formula & symmetry & case & functional & remark & result & experimental value \\
\hline
silicon monotelluride & - & ultrathin sheet & r²SCAN & - & lattice constant a 3.834 Å; lattice constant b 4.091 Å; height between the outermost atoms 4.427 Å & - \\
rock salt scandium monoselenide & - & Al at the Sc position (Al_Sc), sublattice concentration 1/16 & r²SCAN & - & lattice constant a 5.472 Å; mean distance from the doped site to its 6 nearest neighbours 2.665 Å; change in volume per atom 0.122 % & - \\
zinc blende gallium nitride & - & - & r²SCAN & - & lattice constant a 4.506 Å & a = 4.5 Å (zincblende, 298 K) \\
ordered Mg0.125Cd0.75Hg0.125Te & Pm & Bi at the Te position (Bi_Te) (site 7 of 8), sublattice concentration 1/16 & r²SCAN & - & lattice constant a 7.990 Å; lattice constant b 4.625 Å; lattice constant c 15.49 Å; mean distance from the doped site to its 4 nearest neighbours 2.866 Å; change in volume per atom 0.378 % & - \\
U3Pd3Sb4 & I-43d & Si at the Sb position (Si_Sb), dopant: Si, 6.25% & GGA-PBEsol & - & lattice constant a 9.554 Å; mean distance from the doped site to its 3 nearest neighbours 2.529 Å; change in volume per atom -1.028 % & - \\
CrPd5Te & P4/mmm & S at the Te position (S_Te), sublattice concentration 1/4 & r²SCAN & not the ground state & lattice constant a 3.982 Å; lattice constant c 7.274 Å; mean distance from the doped site to its 8 nearest neighbours 2.552 Å; change in volume per atom -2.152 % & - \\
Ca2MgAu & P4/mmm & - & r²SCAN & - & lattice constant a 3.635 Å; lattice constant c 8.263 Å; density 4.585 g/cm³; mean distance to the nearest neighbour 3.207 Å; shortest distance between two atoms 3.107 Å & - \\
Ni2Cu13 & P-1 & - & r²SCAN & - & lattice constant a 4.346 Å; lattice constant b 5.639 Å; lattice constant c 7.542 Å & - \\
Ti3Cu4Al2 & P-3m1 & Ga at the Al position (Ga_Al), sublattice concentration 1/8 & r²SCAN & - & lattice constant a 4.262 Å; lattice constant c 7.950 Å; mean distance from the doped site to its 14 nearest neighbours 2.795 Å; change in volume per atom -0.131 % & - \\
ordered FeIr2Ga0.5Al0.5 & P4/mmm & Ru at the Ir position (Ru_Ir), sublattice concentration 1/16 & GGA-PBEsol & - & lattice constant a 4.225 Å; lattice constant c 5.978 Å; mean distance from the doped site to its 8 nearest neighbours 2.568 Å; change in volume per atom -0.155 % & - \\
Ag2Ga & P2/m & - & GGA-PBEsol & - & lattice constant a 4.088 Å; lattice constant b 3.965 Å; lattice constant c 6.406 Å; density 9.643 g/cm³; mean distance to the nearest neighbour 2.825 Å; mean distance from Ga to its 12 nearest neighbours 2.850 Å & - \\
ZrCuAl & Imma & Hf at the Zr position (Hf_Zr), dopant: Hf, 25% & r²SCAN & - & lattice constant a 5.097 Å; lattice constant b 5.235 Å; lattice constant c 7.223 Å; mean distance from the doped site to its 16 nearest neighbours 3.046 Å; change in volume per atom -0.711 % & - \\